{"formula": "trigonal V10Ge7", "sg": "P-31m", "case": "neutral Ge self-interstitial, 34-atom simulation cell", "xc": "HSE06 hybrid DFT", "D(E) averaged from about 0.4 eV below to about 0.4 eV above E_F [states/eV per atom]": 0.473}
{"formula": "Sn4Ge11Si", "sg": "P3m1", "case": "neutral Sn vacancy (site 2 of 4), 48-atom cell", "xc": "rSCAN", "D(E) averaged from about 0.4 eV below to about 0.4 eV above E_F [states/eV per atom]": 0.142}
{"formula": "VMo4Si10", "sg": "I4/mmm", "case": "Sb substituting for Si (site 5 of 5), 5% Sb", "xc": "HSE06 hybrid DFT", "D(E) averaged from about 0.4 eV below to about 0.4 eV above E_F [states/eV per atom]": 0.132}
{"formula": "trigonal Zr3Se2Te4", "sg": "P-3m1", "case": "substitutional Sn impurity at the Zr site (next to 6 Te), 1 out of 12", "xc": "r2SCAN meta-GGA", "D(E) averaged from about 0.4 eV below to about 0.4 eV above E_F [states/eV per atom]": 0.257}
{"formula": "NbPd2", "sg": "Immm", "case": "In substituting for Nb, 1 in 9", "xc": "HSE06 hybrid DFT", "remark": "doubtful: the cell isn't fully relaxed", "D(E) averaged from about 0.4 eV below to about 0.4 eV above E_F [states/eV per atom]": 0.505}
{"formula": "Cr3Si-type Nb3Pt", "xc": "WC", "D(E) averaged from about 0.4 eV below to about 0.4 eV above E_F [states/eV per atom]": 1.112}
{"formula": "orthorhombic Ni8AgCu4Sn3", "sg": "Pmmm", "case": "substitutional Ga impurity at the Ni site (next to 2 Ag, 4 Cu, 4 Ni and 2 Sn), 1 out of 16", "xc": "r2SCAN+rVV10", "D(E) averaged from about 0.4 eV below to about 0.4 eV above E_F [states/eV per atom]": 0.464}
{"formula": "tetragonal Pd2AgSe4", "sg": "I4_1/amd", "case": "substitutional Cu impurity at the Ag site, 1 out of 4", "xc": "HSE06 hybrid DFT", "D(E) averaged from about 0.4 eV below to about 0.4 eV above E_F [states/eV per atom]": 0.409}
{"formula": "Nb2MoGa2", "sg": "P4/mbm", "case": "neutral Nb-on-Ga antisite, 30-atom cell", "xc": "r2SCAN meta-GGA", "D(E) averaged from about 0.4 eV below to about 0.4 eV above E_F [states/eV per atom]": 0.478}
{"formula": "Mg2Ni3Si Laves phase", "case": "neutral interstitial N atom, 24-atom simulation cell", "xc": "AM05", "D(E) averaged from about 0.4 eV below to about 0.4 eV above E_F [states/eV per atom]": 0.465}
{"formula": "HfNi6Sb", "sg": "P4/mmm", "xc": "vdW-DF3-opt1", "D(E) averaged from about 0.4 eV below to about 0.4 eV above E_F [states/eV per atom]": 0.538}
{"formula": "orthorhombic IrCoNiAl3", "sg": "Amm2", "xc": "HSE06 hybrid DFT", "D(E) averaged from about 0.4 eV below to about 0.4 eV above E_F [states/eV per atom]": 0.189, "spin polarization near E_F [%]": 29.70, "largest single-site spin moment (m_max) [μB]": 1.454}
{"formula": "Fe5Al8", "sg": "I-43m", "case": "Tl substituting for Al (12-fold site), 1 in 16", "xc": "HSE12s", "D(E) averaged from about 0.4 eV below to about 0.4 eV above E_F [states/eV per atom]": 0.275, "spin polarization near E_F [%]": -3.37, "cell spin magnetic moment [μB]": 24.57, "largest single-site spin moment (m_max) [μB]": 3.024}
{"formula": "hexagonal Nb3V2N5", "sg": "P-6m2", "case": "substitutional P impurity at the N site (next to 3 Nb and 3 V), 1 out of 20", "xc": "r2SCAN+D3(BJ)", "D(E) averaged from about 0.4 eV below to about 0.4 eV above E_F [states/eV per atom]": 0.182}
{"formula": "TiSn3S5Se3", "sg": "P1", "xc": "rVV10", "D(E) averaged from about 0.4 eV below to about 0.4 eV above E_F [states/eV per atom]": 0.321}
{"formula": "trigonal Mg7In2", "sg": "P-31m", "case": "neutral interstitial O atom, 27-atom simulation cell", "xc": "MS2", "D(E) averaged from about 0.4 eV below to about 0.4 eV above E_F [states/eV per atom]": 0.383}
{"formula": "tetragonal Zr2PtSi2", "sg": "P4/mbm", "case": "substitutional Au impurity at the Pt site, 1 out of 6", "xc": "DFT-LDA", "D(E) averaged from about 0.4 eV below to about 0.4 eV above E_F [states/eV per atom]": 0.443}
{"formula": "Ti3AlO", "sg": "Cmcm", "xc": "HSE06 hybrid DFT", "D(E) averaged from about 0.4 eV below to about 0.4 eV above E_F [states/eV per atom]": 0.431}
{"formula": "orthorhombic dicalcium cuprate", "sg": "Immm", "xc": "r2SCAN+D3(BJ)-ATM", "D(E) averaged from about 0.4 eV below to about 0.4 eV above E_F [states/eV per atom]": 0.127}
{"formula": "orthorhombic Cr4Cu2CN", "sg": "Pmm2", "xc": "GGA-PBEsol", "remark": "doubtful: the average over energy may be far from the value at the Fermi level itself, and can even change the other way", "D(E) averaged from about 0.4 eV below to about 0.4 eV above E_F [states/eV per atom]": 0.808}
{"formula": "tetragonal Y4SiSb2", "sg": "I-42d", "case": "substitutional Lu impurity at the Y site, 1 out of 16", "xc": "GGA-PBEsol", "D(E) averaged from about 0.4 eV below to about 0.4 eV above E_F [states/eV per atom]": 0.775}
{"formula": "monoclinic Ti3Se4STe", "sg": "Cm", "xc": "vdW-DF-cx", "D(E) averaged from about 0.4 eV below to about 0.4 eV above E_F [states/eV per atom]": 0.392}
{"formula": "δ-Al3Ni2", "case": "substitutional Pt impurity at the Ni site, 1 out of 12", "xc": "DFT-LDA", "D(E) averaged from about 0.4 eV below to about 0.4 eV above E_F [states/eV per atom]": 0.284}
{"formula": "orthorhombic Pd13Au3", "sg": "Amm2", "case": "substitutional Fe impurity at the Pd site (site 1 of 7), 1 out of 26", "xc": "HSE06 hybrid DFT", "D(E) averaged from about 0.4 eV below to about 0.4 eV above E_F [states/eV per atom]": 0.561, "spin polarization near E_F [%]": -56.53, "largest single-site spin moment (m_max) [μB]": 3.890}